DFT results

compound & symmetry & system & functional & remark & result \\
\hline
Hf$_2$TiSe$_6$ & R$\bar{3}$ & -1.5% equibiaxial strain in (0001) & r²SCAN+D3(BJ) & - & cell length a 6.291 Å; lattice parameter c 18.56 Å; ρ$_{calc}$ 6.880 g/cm³; mean NN distance 2.584 Å; shortest Ti–neighbor distance in the first coordination shell 2.567 Å; maximum first-shell Ti–neighbour separation r$_{max}$ 2.567 Å \\
Bi$_3$SbSSeTe$_4$ & Cm & - & rVV10 & - & V/N 32.9 Å³ per atom \\
Cd2SiS4 & I-42m & on the lattice of Hg2SiS4 & PBEsol & - & softest optical mode frequency at q = 0 (negative if unstable) 64.08 cm^-1; average high-frequency dielectric constant 5.492; static refractive index n(0) averaged over directions 2.344; birefringence n$_∥$ − n$_⊥$ relative to the optic axis 0.014 \\
AgGaSiSe4 & I-4 & - & r²SCAN & without LO-TO splitting & top zone-centre optical mode 420 cm^-1 \\
Ta4ZrNbW2Co4 & Amm2 & +0.75% biaxial strain in the (001) plane & r²SCAN & - & maximum first-shell Nb–neighbour separation r$_{max}$ 3.232 Å; strain along the (001) plane normal -0.825 % \\
hexagonal lanthanum sesquioxide & P$\bar{3}$m1 & uniaxially strained by +3% along [11$\bar{2}$0], zero transverse strain & PET-OMAD-S (machine-learned potential) & doubtful: it relaxed to a cell whose proportions differ from the given one's by over 8% & total energy per atom referenced to zero strain 11.78 meV/atom; tension-positive uniaxial stress 6.287 GPa \\
Ta2Ni3Rh & R-3m & - & r²SCAN & - & ρ$_{calc}$ 13.32 g/cm³; mean NN distance 2.526 Å; cell length a 4.746 Å; lattice parameter c 12.28 Å; Rh-site bond length averaged over the 6 nearest neighbours 2.463 Å \\
Sn$_3$STe$_3$Se$_2$ & P1 & - & rVV10 & - & V/N 29.1 Å³ per atom \\